Computed values

## boron nitride in F-43m, point defect Fe$_{\mathrm{B}}$, charge -1, spin 2, about D2d symmetry, nucleus: B with 4 N at 1.56 to 1.57 Å, 3.61 Å from the atom with the most spin, mean of 6 alike
DD-PBE0 on HSE06 geometries results
isotropic ¹¹B hyperfine coupling constant: -0.06 MHz
A$_{dip}$(¹¹B) (A∥ = A$_{iso}$ + 2A_dip): 0.53 MHz
boron-11 quadrupole coupling constant (QCC): -0.17 MHz
atomic spin population (Voronoi partitioning): 0.000 electrons

## 4H-SiC in P63mc, B on Si's site next to Ge on Si's site, 4H polytype, charge 0, spin 1/2, on the hexagonal site of Si and the hexagonal site of Si, about C1 symmetry, nucleus: B with 3 C at 1.64 to 1.67 Å, part of the defect, 2.42 Å from the atom with the most spin
r2SCAN on HSE06 geometries results
remark: in a test radical the isotropic part was over 25% off the all-electron value
isotropic ¹¹B hyperfine coupling constant: -5.56 MHz
A$_{dip}$(¹¹B) (A∥ = A$_{iso}$ + 2A_dip): 1.48 MHz

## diamond (carbon), B$_{\mathrm{C}}$–N$_{\mathrm{C}}$ pair, charge -1, spin 1/2, about Cs symmetry, nucleus: B with 1 N at 1.52 Å and 3 C at 1.57 to 1.59 Å, part of the defect, 2.73 Å from the atom with the most spin
DD-PBE0 on HSE06 geometries results
isotropic ¹¹B hyperfine coupling constant: -2.35 MHz
A$_{dip}$(¹¹B) (A∥ = A$_{iso}$ + 2A_dip): 1.39 MHz
boron-11 quadrupole coupling constant (QCC): 1.08 MHz
atomic spin population (Voronoi partitioning): 0.000 electrons

## w-aluminum nitride, B$_{\mathrm{Al}}$–Li$_{\mathrm{Al}}$ pair, charge -1, spin 1/2, about C1 symmetry, nucleus: B with 4 N at 1.60 to 1.67 Å, part of the defect, 1.6 Å from the atom with the most spin
PBEsol on HSE06 geometries results
isotropic ¹¹B hyperfine coupling constant: -16.5 MHz
A$_{dip}$(¹¹B) (A∥ = A$_{iso}$ + 2A_dip): 1.91 MHz
boron-11 quadrupole coupling constant (QCC): 0.36 MHz
atomic spin population (Voronoi partitioning): -0.006 electrons

## Si2N2O in Cmc21, B on Si's site next to B on Si's site, charge -1, spin 1/2, about C1 symmetry, nucleus: B with 1 O at 1.47 Å and 3 N at 1.55 to 1.69 Å, part of the defect, 1.69 Å from the atom with the most spin
r2SCAN on HSE06 geometries results
remark: in a test radical the isotropic part was over 25% off the all-electron value
isotropic ¹¹B hyperfine coupling constant: -18.5 MHz
A$_{dip}$(¹¹B) (A∥ = A$_{iso}$ + 2A_dip): 1.77 MHz

## HfSiO4 in I41/amd, B on Si's site next to B on Si's site, charge -1, spin 1/2, about C1 symmetry, nucleus: B with 4 O at 1.44 to 1.63 Å, part of the defect, 1.63 Å from the atom with the most spin
PBEsol on HSE06 geometries results
remark: this charge is never the stable one
isotropic ¹¹B hyperfine coupling constant: -11.7 MHz
A$_{dip}$(¹¹B) (A∥ = A$_{iso}$ + 2A_dip): 1.37 MHz
boron-11 quadrupole coupling constant (QCC): 1.31 MHz
atomic spin population (Voronoi partitioning): -0.011 electrons